First-principles data

Compound, Symmetry, Case, Functional, Remark, Result
gas-phase dissociative electron attachment e⁻ + CrO2(OiPr)2 → CrO2(OiPr)⁻ + OiPr, -, -, ωB97M-V//ωB97X-D3(BJ), not checked against measurements; the double hybrid and the other functionals disagree, thermodynamic threshold energy at 0 K 0.20 eV
C2H6(a) → C2H5(a) + H(a) on the Si-terminated (110) face of Mo5Si3, -, -, r2SCAN+rVV10//rev-vdW-DF2, "the same calculation in rev-vdW-DF2 missed its lab check; the barrier may be too low, as DFT didn't follow the whole path", E_a from the adsorbed reactant 1.04 eV; E_TS relative to the gas-phase reactant 0.78 eV
hydroxyl-terminated α-Al2O3(0001) (15.3 μ-OH/nm²), -, "band of the Si-O stretch of O bonded to two Al and Si (mixed with the bend of OH bonded to two Al; skeletal bend at Si bonded to three C and O; one mode per cell) at the reacting site before the step O-SiMe3* + TiCl4 → O-TiCl3* + SiMe3Cl (earlier: SiMe3(NMe2) binds at O-H and loses NMe2 as HNMe2), computational cell 1.4 nm² in area", r2SCAN+rVV10, not checked against measurements, I_IR per cell (E ⊥ surface) 98 km/mol
cubic hafnium carbide (HfC), Fm-3m, "Si diffusion via vacancies, C-site substitutional–vacancy pair, vacancy also on the C site", optB86b-vdW on r2SCAN geometries, not checked against measurements; activation energies built on it missed their lab check, "E_m (3D) 3.09 eV; maximum saddle-point energy of the dopant-moving jumps, with the lowest dopant–vacancy pair as zero 2.98 eV"
α-cristobalite SiO2(101) with 4.9 single silanols per nm², -, "etch step (*CH2)SiF(CH3)2 + HF(g) + H2O(g) → *CH3 + H2O(g) + SiF2(CH3)2(g) (HF breaking the last Si-C back bond, with H2O as the proton's relay), 1.63 nm² cell", r2SCAN+rVV10, -, "highest occupied orbital energy ε_HOMO of the slab relative to E_vac (post-step, any volatile product removed) -7.96 eV; lowest unoccupied energy level of the slab relative to vacuum after the reaction step and removal of any gaseous product -1.38 eV; change in supercell dipole along the outward surface normal, from the pre-reaction surface to the post-reaction surface free of gaseous products -0.18 e Å"
"Ru(0001), with a quarter layer of O in hcp hollows (2×2)", -, "band of the skeletal bend at N bonded to two C, Ru and Ti (the lower in wavenumber of 2 such; one mode per cell) at the reacting site after the step Ti(NMe2)4 → Ti(NMe2)3* + NMe2*, 1.0 nm² cell", rev-vdW-DF2, such values missed their lab check in r2SCAN+rVV10; the product may have lower forms, harmonic vibrational frequency 446 cm^-1
the reactant complex of the gas-phase ligand exchange RhCl(PF3)2 + Al(C2H5)3 → Rh(C2H5)(PF3)2 + Al(C2H5)2Cl, -, singlet, r2SCAN-D4//ωB97X-D3(BJ), not checked against measurements, enthalpy at 298 K with respect to the infinitely separated reactants -151.1 kJ/mol
monoclinic hafnium oxide, -, "complex of a Ca-on-Hf substitution and an O vacancy defect (Ca_Hf–Vac_O), at the O site with 3 Hf neighbors (average distance 2.08 Å), spin moment 1 μB in the +1 charge state and 0 μB in the 0 charge state", HSE06, one charge is never the lowest (negative U); such energies were too low in their lab check, vertical photoluminescence energy for electron capture at charge +1 3.76 eV
polar orthorhombic (Pca21) Hf0.75Zr0.25O2 with Ca on 6.25% of the cation sites and compensating vacancies on 3.12% of the O sites, -, "zero stress, single Hf23Zr7Ca2O62 SQS, homogeneous polarization switching via Pbcm, O ions crossing the cation planes", r2SCAN, the same calculation in r2SCAN+rVV10 missed its lab check; real films switch at far lower fields, "theoretical intrinsic coercivity from the steepest slope of the polarization-reversal path, forward 19.4 MV/cm; ideal coercive field from the steepest point of the switching energy profile, backward 19.3 MV/cm"
bare Si(100) in the p(2×2) buckled-dimer reconstruction, -, "Cl atom (in ClMoO2; bonded to Mo) of reacted MoO2Cl2 (split into ClMoO2 (on Si) and Cl (on Si)), surface coverage 0.85 nm⁻²", r2SCAN ΔSCF on r2SCAN+rVV10 geometries, not checked against measurements; other products may be lower, "ΔBE(Cl 2p3/2) vs. Cl bonded to Mo in MoO2Cl2(g) -2.66 eV; initial-state component of the Cl 2p3/2 binding energy shift with respect to Cl bound to Mo in gaseous MoO2Cl2 -0.78 eV; Cl 2p3/2 core-level shift minus its initial-state part, relative to Cl bonded to Mo in gas-phase MoO2Cl2 -1.88 eV"
amorphous InGaZnO4 cooled from the melt at 270 K/ps, -, "Zn atom (bonded to 4 O and 1 H; to 5 O without the defect; 1.79 Å from the defect) at an O vacancy with one H 2.3 Å away (charge -1; as H on metal; the missing O was bonded to 2 In and 2 Zn; the metals nearest to the vacant site are Zn at 1.6 Å, In at 1.8 Å, Zn at 1.9 Å, In at 2.3 Å and Ga at 3.4 Å)", HSE06 on r2SCAN geometries, "such values missed their lab check; a learned potential made the glass; it may ionize in a larger cell; metals trap two of the electrons, and in HSE06 such forms are almost never as stable as charge +1", zinc-67 quadrupolar coupling C_Q -7.9 MHz
antipolar Pbca-Hf0.5Zr0.5O2 with 6.25% of the host cations replaced by barium and 6.25% by tungsten, -, "no applied stress, one SQS realization with cell contents Hf14Zr14Ba2W2O64", r2SCAN+rVV10, not checked against measurements, energy relative to the polar orthorhombic Pca2_1 phase -11.8 meV per formula unit
o-Hf0.5Zr0.5O2(100)/a-SiO2 heterostructure, -, Si atom (bonded to 3 O at 1.61 to 1.66 Å and 1 Si at 2.27 Å; 2.6 Å from the defect's centre; 1.6 Å into the amorphous SiO2 from the interface) at an O vacancy (charge 0; 0.6 Å into the amorphous SiO2 from the interface) in a stack, HSE06 ΔSCF, atoms' shifts narrowly missed their lab check; one small model of the interface; the alloy is an ordered stand-in; includes a wider rearrangement of the stack; the frozen core made Si's shifts 12% too large in test molecules, ΔE_B(Si 2p) referenced to the average line position inside the a-SiO2 layer without the defect -1.37 eV
periclase (magnesium oxide), -, "complex of a F-on-O substitution and a N-on-O substitution (F_O–N_O), defect charge of 0", r2SCAN, -, average net Bader charge of 2 magnesium atoms at a distance of 1.5 Å from the defect centre 1.65 e; average net Bader charge of 4 magnesium atoms at a distance of 2.6 Å from the defect centre 1.67 e; average net Bader charge of 2 magnesium atoms at a distance of 3.3 Å from the defect centre 1.66 e; average net Bader charge of 2 magnesium atoms at a distance of 3.4 Å from the defect centre 1.67 e; average net Bader charge of 3 oxygen atoms at a distance of 3.9 Å from the defect centre -1.67 e; Bader partial charge q on one oxygen atom lying 4.4 Å from the defect center -1.67 e
HfSiO4, I41/amd, "Si on Hf's site next to interstitial H, charge +2, spin 1/2, about C1 symmetry, nucleus: O with 1 Si at 1.64 Å and 2 Hf at 2.16 to 2.23 Å, 2.5 Å from the atom with the most spin", r2SCAN on HSE06 geometries, in a test radical the isotropic part was over 25% off the all-electron value, isotropic ¹⁷O HFCC -25.8 MHz; anisotropic ¹⁷O hyperfine coupling constant b (A∥ = a + 2b) -23.6 MHz
hydroxylated m-ZrO2(001) surface with 7.5 nm⁻² of bridging OH, -, "reaction O-Ti(NMe2)3* + H2O → O-Ti(NMe2)2(OH)* + HNMe2 (co-reactant's ligand exchange; following O-H* + Ti(NMe2)4 → O-Ti(NMe2)3* + HNMe2; the grafted Ti is bonded to two O and one OH of the surface), simulation box cross-sectional area: 1.07 nm2", transition-state theory on HSE06-D3(BJ)//r2SCAN+rVV10, r2SCAN+rVV10 missed its lab check on barriers; a higher saddle may lie on the way; a lower path may exist; the barrier may be largely the molecule's release from another site, "log_10 r for barrier crossing from the gas phase (r in s⁻¹ per unoccupied site, p = 1 Torr, T = 100 °C) -11.9; log_10 r for barrier crossing from the gas phase (r in s⁻¹ per unoccupied site, p = 1 Torr, T = 200 °C) -9.0; log_10 r for barrier crossing from the gas phase (r in s⁻¹ per unoccupied site, p = 1 Torr, T = 300 °C) -7.0; log_10 r for barrier crossing from the gas phase (r in s⁻¹ per unoccupied site, p = 1 Torr, T = 400 °C) -5.6; base-10 log of the elementary-step rate constant, in s⁻¹, from the adsorbed initial state at 100 °C -10.7; base-10 log of the elementary-step rate constant, in s⁻¹, from the adsorbed initial state at 200 °C -5.7"
clean C54-TiSi2(001), -, "surface Ti atom (bonded to H and 8 Si; 0.1 Å below the adsorbate-free surface's top heavy atom) beside reacted AlHMe2 (split into C2H6Al (on Si and Ti) and H (on Si and Ti)), surface coverage 0.64 nm⁻²", r2SCAN on r2SCAN+rVV10 geometries, "the thin slab distorts; the surface is metastable, as it has a lower form; other products may be lower", "initial-state Bader charge of Ti (no core hole) 1.25 e; Bader atomic charge q(Ti) in the core-hole final state, hole charge counted 0.84 e"
vacuum-separated Hf0.5Zr0.5O2 (101) slab containing 8 cation planes and constructed from the non-centrosymmetric orthorhombic structure (space group Pca2_1), -, "polar axis along c, alternating Hf and Zr planes, 3 NH3 adsorbed per 37 Å² surface cell on each side", r2SCAN+rVV10, not checked against measurements; includes the effect of the field from its faces' net charge; it may have no barrier to the lower form; only metastable, "surface excess stress per side of the slab, parallel to the 5.04 Å cell axis (negative if compressive) -2.80 N/m; excess in-plane normal force per unit width per face perpendicular to the 5.04 Å cell edge (positive in tension) -0.25 N/m; excess shear stress abs(σ_12) per slab surface (axis 1 along the 5.04 Å lattice vector) 0.41 N/m"
(2×1)-reconstructed Si0.5Ge0.5(100) surface with each dimer atom terminated by one fluorine atom, -, "etch step (*Si)SiF3 + *Ge-F → *Si-*Ge + SiF4(g), where the two that stay were already bonded before the step (SiF4 leaving, with a neighbour's F; once the site has reacted with 2 F2), reactant geometry at the Si center: r(Si-F) = 1.56, 1.58, 1.60 Å, r(Si-Si) = 2.33 Å, the 2.33 Å bond dissociates, in-plane cell area 1.22 nm²", r2SCAN+rVV10, may include the relief of strain in an etched pit; one random arrangement of the alloy, "change in supercell dipole along the outward surface normal, from the pre-reaction surface to the post-reaction surface free of gaseous products 0.21 e Å"
acidic hydrolysis of Ge(OH)3-OSiH3 (model cluster for the oxide of SiGe) at its Ge–O bond using H3O⁺ in aqueous medium, -, "no added explicit water, 1 mol L⁻¹ etchant, associative reaction path", DLPNO-CCSD(T)/CBS//B3LYP-D4 plus ωB97M-V/SMD solvation, this method missed its lab check; with so few waters the barrier may be far off, activation free energy at 25 °C (largest rise from the reactants or any earlier minimum) 59.6 kJ/mol; per-bond log10 TST rate (rate in s⁻¹) for 1 M etchant at T = 25 °C 2.3
amorphous indium gallium zinc oxide with an atomic ratio of In:Ga:Zn = 3:1:2, -, "Ga atom (with a share of the trapped electrons; neighbours O at 1.90, 1.91 and 1.92 Å; nearest metal In at 2.63 Å; 1.53 Å from the defect) at an O vacancy with one H 2.8 Å away (charge -1; as H on metal; the missing O was bonded to 1 In, 1 Ga and 2 Zn; the metals nearest to the vacant site are Ga at 1.5 Å, In at 1.8 Å, Zn at 2.7 Å, Zn at 2.9 Å and Zn at 3.0 Å)", HSE06 on r2SCAN geometries, "such values missed their lab check; a learned potential made the glass; it may ionize in a larger cell; metals trap two of the electrons, and in HSE06 such forms are almost never as stable as charge +1", ⁷¹Ga quadrupole coupling constant (C_Q) -23.2 MHz; asymmetry parameter η of the electric field gradient tensor 0.57
gaseous SiF2I, -, name: difluoroiodosilyl radical, binary-encounter-Bethe (BEB) theory on G0W0 levels//ωB97X-D3(BJ), this method missed its lab check, peak electron-impact total ionization cross section (TICS) 9.81 Å²
amorphous InGaO_x (In/Ga = 1/1), -, "In atom (bonded to 4 O; 1.82 Å from the defect) at an O vacancy with one H 3.2 Å away (charge -1; as H on metal; the missing O was bonded to 3 In and 1 Ga; the metals nearest to the vacant site are Ga at 1.7 Å, In at 1.8 Å, In at 2.5 Å, Ga at 3.6 Å and Ga at 3.7 Å)", r2SCAN, "such values missed their lab check, which had only other elements; a learned potential made the glass; metals trap two of the electrons, and in HSE06 such forms are almost never as stable as charge +1", ¹¹⁵In quadrupolar coupling constant C_Q 296 MHz; asymmetry parameter η of the electric field gradient tensor 0.33
"bare θ-TaN(0001), ending in Ta", -, "surface Ta atom (bonded to 3 N, and to 2 Cl of the adsorbate; level with the adsorbate-free surface's top heavy atom; one of 2 alike) beside reacted MoCl5 (split into Cl2Mo (on Ta) and 3 × Cl (on Ta)), surface coverage 1.12 nm⁻²", RPBE ΔSCF on r2SCAN+rVV10 geometries, "its lab check passed, but had no case like this; the surface is metastable, as it has a lower form; other products may be lower", Ta 4f7/2 chemical shift referenced to the substrate's own Ta 4f7/2 line -0.33 eV
gaseous SiH3(CH2Ph), -, name: (benzyl)silane, binary-encounter-Bethe (BEB) theory on G0W0 levels//ωB97X-D3(BJ), not checked against measurements, total electron-impact ionization cross section Q_ion(70 eV) 21.4 Å²; total electron-impact ionization cross section Q_ion(100 eV) 20.5 Å²; total electron-impact ionization cross section Q_ion(200 eV) 15.9 Å²; total electron-impact ionization cross section Q_ion(500 eV) 9.15 Å²; total electron-impact ionization cross section Q_ion(1000 eV) 5.50 Å²
reaction CH3C(CH2)CH2* → tmm* + H* on Al/Cu-terminated η2-CuAl(001) (axes b < c < a), -, tmm: trimethylenemethane, rev-vdW-DF2, "the barrier may be too low, as DFT didn't follow the whole path", "r(C···H) of the scissile bond in the transition structure 1.80 Å; magnitude of the imaginary frequency at the transition state in the rigid-slab approximation 469 cm^-1; transition-state net Bader charge of the adsorbate -1.48 e; ZPE correction to E_a,fwd -0.19 eV"
interfacial Ar at coincident Mo(110)/TiN(001), -, "solute coverage 1 atom per 0.84 nm², 12:10 coincidence cell, 26.2° rotation, TiN strained -1.9% and -4.1%", r2SCAN, "this method missed its lab check; an idealized interface, with no sites tried inside the TiN; the fracture surfaces are metastable", "ΔW_sep per solute atom (Rice-Wang), solute on the Mo fracture surface, negative for embrittlement -5.14 eV; areal change in interface separation energy caused by the solute, solute left on the Mo surface -0.98 J m-2"
adsorbed SiH3Cl on the Ni-terminated δ-phase Ni2Si(100) slab (lattice parameters b < a < c) with a preadsorbed CH2CHCH2 coverage of 2.9 nm⁻², -, slab area 1.05 × 10⁻¹⁴ cm² per cell, rev-vdW-DF2, "this method missed its lab check on clean surfaces; the layer rearranges into a higher form than its reference, and a lower one may exist", E_ad (negative = bound) -1.11 eV
Sc-substituted Ir(100) (one host atom replaced in the top layer), -, -, rev-vdW-DF2, "the real surface reconstructs, unlike this one", h_Sc above the clean-surface top atomic plane 0.42 Å; Sc offset from the lattice site 0.42 Å; minimum Sc–Ir interatomic distance 2.82 Å; Sc Bader charge 1.50 e; maximal displacement magnitude among host atoms 0.06 Å
amorphous indium gallium zinc oxide with an atomic ratio of In:Ga:Zn = 1:4:1, -, "Ga atom (neighbours O at 1.80, 1.83, 1.89 and 1.91 Å; nearest metal Ga at 3.01 Å), sample 6, generated by quenching, no defect introduced", HSE06 ΔSCF on r2SCAN geometries, not checked against measurements; a learned potential made the glass, Ga 2p XPS binding energy shift vs. the mean over Ga atoms in the defect-free film 0.22 eV
sphalerite-type cadmium telluride, -, "complex of a Cl-on-Te substitution and a Cd vacancy defect (Cl_Te–Vac_Cd), charge -1, atom: Cd with 1 Cl at 2.74 Å and 3 Te at 2.82 Å, 2.7 Å from the defect", HSE06 ΔSCF on r2SCAN geometries, "such values missed their lab check, which had only other elements", ΔE_B(Cd 3d) relative to the perfect crystal 0.09 eV
4H-silicon carbide, -, "complex of a vanadium-on-Si substitution and interstitial F, 4H polytype, charge -1, spin 1/2, on the hexagonal site of Si, about Cs symmetry, nucleus: C with 3 Si at 1.85 to 1.87 Å and 1 V at 1.99 Å, 1.99 Å from the atom with the most spin", r2SCAN on HSE06 geometries, in a test radical the isotropic part was over 25% off the all-electron value, isotropic ¹³C hyperfine coupling constant -13.9 MHz; axial component b of the carbon-13 hyperfine tensor (A∥ = a + 2b) -1.41 MHz